* cubic diamond (C), vanadium at a substitutional site, charge state q = 0, spin S = 1/2: r²SCAN (remark: rough, as its electronic state depends on the k-points) V displacement from the ideal lattice site 0.01 Å